Calculated properties

orthorhombic Fe2 Mn1 Sn3 (space group Cmmm, No. 65) | DFT (r2SCAN) | magnetic moment per atom 1.26 μB per atom
orthorhombic Al1 Au1 S2 (space group Pna21, No. 33) | hybrid DFT (HSE06) | enthalpy of formation -0.75 eV/atom
trigonal Ga1 Hf4 N2 Pb1 Tl1 (space group P3m1, No. 156) | DFT (r2SCAN) | modulus of rigidity (G) 68 GPa | Young's modulus E 169 GPa
rhombohedral As1 P1 Sc2 (space group R-3m, No. 166) | DFT (r2SCAN) | volume per atom 19.6 Å³/atom
Mn4VS5 (space group I4/m) | r²SCAN+rVV10 | modulus of rigidity (G) 51 GPa | Young's modulus E 128 GPa
cubic Al1 Pd7 (space group Fm-3m, No. 225) | DFT (r2SCAN) | B_0 186 GPa
monoclinic N1 Sb3 Th1 (space group P21/m, No. 11) | DFT (LDA) | volume per atom 24.8 Å³/atom
hexagonal As1 Cu6 (space group P63/m, No. 176), (11-21) face | DFT (r2SCAN) | electron work function 4.59 eV
tetragonal Ac2 Bi1 O2 (space group I4/mmm, No. 139) | DFT (r2SCAN) | theoretical bandgap energy 0.00 eV
CoScO3 perovskite, (010) face, spin polarization neglected | DFT (r2SCAN) (remark: may be polar) | surface energy per unit area 2.26 J/m2
monoclinic In5 Se1 (space group C2/m, No. 12) | RPBE (remark: relaxed again to a c axis 7% longer than its try's) | E_ad of O using RPBE 0.44 eV | RPBE-calculated adsorption energy E_ads for CO -0.03 eV | O adsorption energy minus CO adsorption energy (RPBE) 0.47 eV
tetragonal Hg4 Ni1 Pd3 (space group P4/mmm, No. 123) | DFT (r2SCAN) | B_0 132 GPa
triclinic C1 Ge11 Li1 Mn11 O36 (space group P1, No. 1) | hybrid DFT (HSE06) | volume per atom 11.7 Å³/atom
tetragonal Cs1 O6 Ti2 Y1 (space group P4/mmm, No. 123) | hybrid DFT (HSE06) | theoretical bandgap energy 4.28 eV
orthorhombic F2 Mg3 N2 Zn1 (space group Imm2, No. 44), (100) face | r²SCAN+rVV10 | surface energy per unit area 0.90 J/m2
tetragonal silicon ditelluride (space group I41/a, No. 88), (112) face | r²SCAN+rVV10 | surface energy per unit area 0.21 J/m2
orthorhombic Ag5 Al7 Ba1 (space group Imm2, No. 44) | DFT (r2SCAN) | modulus of rigidity (G) 47 GPa | Young's modulus E 117 GPa
monoclinic Bi2 In4 S9 (space group P21/m, No. 11) | G0W0 with spin-orbit coupling | theoretical bandgap energy 2.29 eV
Al3SiCN3 (space group Cmc21) | DFT (r2SCAN) | crystallographic density D_x 3.25 g/cm3 | energy above the convex hull of competing phases 72 meV atom⁻¹ | atomisation energy per atom 5.90 eV/atom
orthorhombic Br1 Ge4 Y3 (space group Pmmn, No. 59) | r²SCAN+rVV10 (remark: the magnetic order is undecided) | magnetic moment per atom 0.03 μB per atom
NbMoO4 (space group P-1), (110) surface | DFT (r2SCAN) | surface energy per unit area 1.50 J/m2
monoclinic Cs1 Ga1 S1 Te1 (space group Cc, No. 9) | DFT (r2SCAN) | enthalpy of formation -1.05 eV/atom
tetragonal Ba4 Li2 O12 Si4 Te1 (space group I-42m, No. 121), (100) face | DFT (r2SCAN) | surface energy per unit area 0.76 J/m2
monoclinic O10 Rb1 Ta1 Ti2 Y2 (space group P21/c, No. 14) | DFT (r2SCAN) | modulus of rigidity (G) 46 GPa | Young's modulus E 118 GPa